{"compound": "vacancy-ordered double perovskite PtCs₂Cl₆", "space_group": "#225", "system": "-0.5% uniaxial strain along [111]", "method": "DFT-LDA", "effective mass of electrons [m0]": 0.78}
{"compound": "Hf₂FeNaF₁₁", "space_group": "#12", "method": "r²SCAN", "computed E_g sampled on the k-grid (possibly larger than the full-zone gap, set to 0 when less than 0.1 eV) [eV]": 1.26}